## Sr₃AsN (P6₃/mmc, no. 194)
DFT-r2SCAN results
electron effective mass m*: 0.18 mₑ

## SnI₂ (C2/m, no. 12)
DFT-r2SCAN results
electron effective mass m*: 0.34 mₑ

## PdSrCl₆ (F-43m, no. 216)
r2SCAN+rVV10 results
electron effective mass m*: 0.54 mₑ

## InPb₂I₅ (I4/mcm, no. 140)
r2SCAN+rVV10 results
electron effective mass m*: 0.46 mₑ